Simulation summary

Crystal; Space group; Case; Functional; Remark; Result
OH⁻-induced Ge–Ge cleavage of GeH2(OH)-GeH3 in water (cluster model for Ge); -; associative attack at 1 molar etchant, with 3 more water molecules included explicitly; r²SCAN-D4/SMD//B3LYP-D4; this method missed its lab check; "Gibbs free energy of the reactant complex relative to the separated reactants at 25 °C 7.4 kJ/mol; first transition-state free energy with respect to infinitely separated reactants (germanium–oxygen bond formation and hydrogen transfer, 25 °C) 33.7 kJ/mol; G_rel of the 1st intermediate (adduct, T = 25 °C, referenced to separated reactants) 30.9 kJ/mol; ΔG‡ of TS2 (Ge–Ge scission, 25 °C) measured from the separated reactants 69.7 kJ/mol; G(INT2) − G(separated reactants) at 25 °C (bond broken, new group on the center) 50.6 kJ/mol; Gibbs free energy change at 25 °C from the isolated reactants to the third transition state (transfer of hydrogen) 62.2 kJ/mol"
reaction CHCHCCHCHO* + O* → CHCHCCHCO* + OH* on the Cu(111) surface; -; -; rev-vdW-DF2; not checked against measurements; reaction energy with each species adsorbed separately -0.10 eV
interstitial O near the interface of amorphous SiO2 on amorphous InGaZnO4; -; 1.7 Å into the amorphous InGaZnO4 from interface 2, bonded to 1 O at charge +2, bonded to 1 Ga + 1 In + 1 Zn at charge -2; r2SCAN; "one site in one model; the glass itself may hold the carrier; not converged with the cell's size; the same calculation in HSE06 missed its lab check"; ε(0/-2) − E_VBM, a-InGaZnO4 1.02 eV
wurtzite GaN; P6_3mc; pair made of interstitial N and interstitial N (N_i–N_i), charge +1, spin 1/2, about C1 symmetry, nucleus: Ga with 4 N at 1.91 to 1.95 Å, 2.73 Å from the atom with the most spin; DD-PBE0 on HSE06 geometries; the isotropic part lacks core polarization; "⁶⁹Ga isotropic hyperfine coupling 77.8 MHz; b(⁶⁹Ga) (axial hf term, A∥ = a + 2b) 6.78 MHz"